First-principles data

[transition-state theory on rev-vdW-DF2//r2SCAN+rVV10] amorphous SiO2 with 4.1 OH per 100 Å² of surface, HfI4 adsorbed on a full inhibitor layer of (dimethylamino)trimethylsilane (bound by SiMe3(NMe2) + H* → SiC3H9* + C2H7N; 2.8 per nm²), 1.45 nm² supercell, gas pressure 10 Pa (remark: not checked against measurements; one patch of a glass that a learned potential made; the slab has a lower form; with estimated vibrations): log10 of the equilibrium fractional coverage by the intact molecule, ignoring reactions (250 °C) = -11.3
[transition-state theory on r2SCAN+rVV10] bare W(110), Si2Cl6 adsorbed on a full inhibitor layer of (dimethylamino)trimethylsilane (bound by SiMe3(NMe2) → SiC5H14N* + ½ H2; 2.0 per nm²), less one molecule per cell,, 1.48 nm² cell, gas at 10 Pa (remark: not checked against measurements; with estimated vibrations): log10 of the equilibrium fractional coverage by the intact molecule, ignoring reactions (400 °C) = -7.1
[transition-state theory on rev-vdW-DF2//r2SCAN+rVV10] bare Ru(0001) slab, tetrakis(dimethylamido)hafnium adsorbed on a full inhibitor layer of methoxytrimethylsilane (bound by SiMe3(OMe) → SiC4H11O* + ½ H2; 2.5 per nm²), 1.57 nm² supercell, gas pressure 10 Pa (remark: not checked against measurements; with estimated vibrations): log10 of the equilibrium fractional coverage by the intact molecule, ignoring reactions (250 °C) = -10.3
[transition-state theory on optB88-vdW//r2SCAN+rVV10] amorphous Si3N4 with surface densities of 4.3 NH2 and 4.3 NH per nm², tricarbonyl(trimethylenemethane)ruthenium adsorbed on a full inhibitor layer of butanoic acid (bound by nPrCOOH + NH2* → C4H7O2* + NH3; 4.3 per nm²), less one molecule per cell,, 1.16 nm² supercell, gas pressure 10 Pa (remark: not checked against measurements; one patch of a glass that a learned potential made; the slab has a lower form; with estimated vibrations): log10 of the equilibrium fractional coverage by the intact molecule, ignoring reactions (250 °C) = -7.0